Calculated properties

[DFT-r2SCAN] Al8Cu4U (110) surface in I4/mmm, 2 Cu termination above 2 Al: work function φ = 4.25 eV
[r²SCAN+rVV10] zinc blende HgSe (111) surface, Hg termination above Se: work function φ = 3.29 eV
[DFT-r2SCAN] Hg2CuBSe4 (001) surface in I-4, Hg (out of CuHg) termination above 2 Se: work function φ = 3.57 eV
[DFT-r2SCAN] VZrGe (101) surface in I4/mmm, Zr termination above Ge: work function φ = 3.13 eV
[DFT-r2SCAN] InZr4N3 in P63/mmc, (10-10) surface, ending in In (out of InZr2N2) over 2 Zr (out of Zr4N2), 2 N (out of InZr2N2), InZr2 (out of InZr2N2), Zr2N2 (out of Zr4N2), Zr2N2 (out of InZr2N2) and InZr2N2: work function φ = 3.11 eV
[DFT-r2SCAN] tetragonal spinel Cr2CuO4 (001) surface, a half layer of Cu termination above Cr2O4: work function φ = 4.83 eV
[DFT-r2SCAN] antiperovskite SnFe3C (111) surface, Fe3Sn termination above C: work function φ = 4.42 eV
[DFT-r2SCAN] MgTaIr2 in I4/mmm, (101) surface, ending in Mg over Ir: work function φ = 3.65 eV
[DFT-r2SCAN] IrRh3Ge4 (001) surface in Pm, Ge termination above Rh, Rh, Ge, Ge and Rh: work function φ = 4.48 eV
[DFT-r2SCAN] CdPt2Sr2 (001) surface in Immm, Sr termination above Pt2Cd: work function φ = 2.26 eV
[DFT-r2SCAN] PdLaAs (10-10) surface in P63/mmc, PdAs termination above 2 La: work function φ = 4.01 eV
[DFT-r2SCAN] Sr5Si3 (001) surface in I4/mcm, Si termination above 2 Sr: work function φ = 4.11 eV
[DFT-r2SCAN] NiAg2O2 (110) surface in C2/m, O termination above Ag: work function φ = 5.29 eV
[DFT-r2SCAN] Ti3Ta3Si4 in Amm2, (001) surface, ending in Si over Ti: work function φ = 4.48 eV
[DFT-r2SCAN] Pd2SrSi2 (001) surface in I4/mmm, a half layer of Sr termination above Si: work function φ = 1.62 eV
[DFT-r2SCAN] Al3AgSc4 (011) surface in Pmmm, ScAl termination above ScAl and ScAl: work function φ = 3.60 eV
[DFT-r2SCAN] V3S in P42/nbc, (001) surface, ending in VS over 2 V: work function φ = 3.80 eV
[DFT-r2SCAN] BaMg12 in I4/mmm, (101) surface, ending in Mg over Mg and 4 Mg: work function φ = 3.57 eV
[DFT-r2SCAN] Zr2Mg (0001) surface in R-3m, Mg termination above Zr: work function φ = 4.15 eV
[DFT-r2SCAN] Li4Ba in P63/mmc, (10-11) surface, ending in 2 Li over Ba: work function φ = 2.51 eV
[DFT-r2SCAN] PdGdSb (10-12) surface in P63mc, Sb termination above Gd2Pd: work function φ = 3.84 eV
[DFT-r2SCAN] IrBaGe3 (101) surface in I4mm, Ge termination above Ge and Ir: work function φ = 4.68 eV
[DFT-r2SCAN] CoPrSb2 (100) surface in P4/nmm, CoPrSb2 termination above CoPrSb2: work function φ = 3.80 eV
[DFT-r2SCAN] Zn4IrNiLa2 (100) surface in Amm2, Zn termination above LaIr: work function φ = 3.81 eV
[DFT-r2SCAN] YAg2In in Fm-3m, (111) surface, ending in Y over Ag: work function φ = 2.75 eV
[DFT-r2SCAN] CuTi3O (130) surface in Cmcm, Cu termination above 3 Ti: work function φ = 3.83 eV
[DFT-r2SCAN] Zr5Sb3P (10-11) surface in P63/mcm, Zr2P termination above ZrSb: work function φ = 3.83 eV
[DFT-r2SCAN] Al2GaIr2NiTi3 (011) surface in Amm2, Ga termination above Ir: work function φ = 4.69 eV
[r²SCAN+rVV10] YTe2 in P4/nmm, (100) surface, ending in YTe2 over YTe2: work function φ = 5.43 eV
[DFT-r2SCAN] Y2Co7 in R-3m, (10-11) surface, ending in Co over Y: work function φ = 3.18 eV
[DFT-r2SCAN] InCu2Tb2 (110) surface in P4/mbm, a half layer of Tb termination above Cu: work function φ = 3.63 eV
[DFT-r2SCAN] In4Li5 (0001) surface in P-3m1, a half layer of Li termination above Li and In: work function φ = 3.05 eV